Simulation summary

Q: What does DFT-r2SCAN give for the (11-20) face of RbTmO2 (rubidium thulium oxide) in #166 (3.4-Å-thick slab)?
A: The ionization potential is 3.5 eV.

Task: estimate the DFT-HSE06 result for a neutral Sn-on-Se antisite (next to 1 Sn and 2 Te) in a sheet of Sn2TeSe6 (27-atom cell) (remark: doubtful).
Answer: ionization potential 6.0 eV

Q: What does DFT-HSE06 give for the (100) surface of Ag2CdSiS4 in I-42m (8.3 Å film)?
A: The ionization potential is 6.4 eV.

Q: What does PBEsol+U give for the (110) face of KLiZnO2 (potassium lithium zinc oxide) in #12 (9.4-Å-thick slab)?
A: The ionization potential is 3.8 eV.

Q: What does PBEsol+U give for a sheet of PtS2 (platinum sulfide)?
A: The ionization potential is 6.3 eV.

Q: What does DFT-PBEsol give for the (010) Cd2Pb2S3Te surface in #8 (10.2-Å-thick slab)?
A: The ionization potential is 4.9 eV.

Task: estimate the DFT-HSE06 result for a (001) film of IrNiO4 (iridium nickel oxide) (thickness ≈ 10 Å, indices referred to the ordered cell, N substituted for the outermost O) (remark: doubtful).
Answer: ionization potential 6.1 eV

Task: estimate the vdW-DF3-opt2 result for the (100) face of Y2ScInN4 (yttrium scandium indium nitride) in #25 (11.9-Å-thick slab).
Answer: ionization potential 3.9 eV

Task: estimate the r²SCAN+rVV10 result for the (11-20) surface of LaPbSbO6 in P312 (10.9 Å film).
Answer: ionization potential 7.1 eV

Q: What does BEEF-vdW give for a (010) film of SrNiF4 (strontium nickel fluoride) (thickness ≈ 7 Å, indices referred to the ordered cell, Br substituted for the outermost F)?
A: The ionization potential is 6.9 eV.

Task: estimate the DFT (LDA) result for the (110) surface of CdCN2 in I-42d (3.4 Å film).
Answer: ionization potential 5.8 eV

Q: What does DFT-HSE06 give for a sheet of CaCl2O2Pb2?
A: The ionization potential is 6.8 eV.